Simulation summary

* CaZn₅O₆ (space group #157): MACE-MPA-0 (machine-learned potential) lowest zone-center optical phonon frequency (negative if imaginary) 91.70 1/cm
* Cu2GaAlO4 (space group P-3m1): DFT-PBEsol lowest zone-center optical phonon frequency (negative if imaginary) 60.93 1/cm, average ε∞ 5.787, zero-frequency electronic refractive index (directional average) 2.406, birefringence (ne − no) -0.319
* AlCl₃, two-dimensional structure: DFT-PBEsol lowest zone-center optical phonon frequency (negative if imaginary) 107.6 1/cm
* BaCaSn₂O₆ (space group #99): MACE-MPA-0 (machine-learned potential) lowest zone-center optical phonon frequency (negative if imaginary) -56.61 1/cm
* PbZnSSe (space group P3m1): PET-MAD-S 1.6 (machine-learned potential) lowest zone-center optical phonon frequency (negative if imaginary) -28.37 1/cm
* Na₂H (space group #164): DFT (LDA) lowest zone-center optical phonon frequency (negative if imaginary) 91.38 1/cm
* LiTiV₂O₆ (space group #8): PET-OMat-S (machine-learned potential) lowest zone-center optical phonon frequency (negative if imaginary) 79.73 1/cm
* SnZnSeTe (space group #156): DFT-PBEsol lowest zone-center optical phonon frequency (negative if imaginary) 24.45 1/cm
* rock-salt SiC, (001) biaxial strain, ε∥ = +3%, ε⊥ = 0: PET-MAD-S 1.6 (machine-learned potential) lowest zone-center optical phonon frequency (negative if imaginary) 207.5 1/cm
* PbZnSe2 (space group P3m1): PET-MAD-S 1.6 (machine-learned potential) lowest zone-center optical phonon frequency (negative if imaginary) 21.12 1/cm
* NbAlB4 (space group Pmmm): MACE-MPA-0 (machine-learned potential) lowest zone-center optical phonon frequency (negative if imaginary) 161.5 1/cm
* YIn₄N₅ (space group #139), in the YSc₄N₅ lattice: PET-OMat-S (machine-learned potential) lowest zone-center optical phonon frequency (negative if imaginary) 85.58 1/cm